Calculated properties

## reaction Al(N(CH3)2)2* → Al(N(CH3)2)* + N(CH3)2* on Al/Rh-terminated RhAl(110) precovered with 11.9 Al per nm², slab cell with a surface area of 1.01 nm²
r2SCAN+rVV10//rev-vdW-DF2 results
remark: this method puts whole depositions too far uphill
Δ_rE for separately adsorbed species: -0.41 eV

## reaction HfCp(NH)Cl* → HfCp(NH)* + Cl* on Hf/N-terminated HfN(100)
harmonic transition-state theory on RPBE//rev-vdW-DF2 results
log10 of the forward rate constant in s⁻¹ at 200 °C: 5.1
log10 of the forward rate constant in s⁻¹ at 300 °C: 6.5
log10 of the forward rate constant in s⁻¹ at 400 °C: 7.4
log10 of the site-normalized backward rate constant in s⁻¹ at unit coverages, 300 °C: 6.2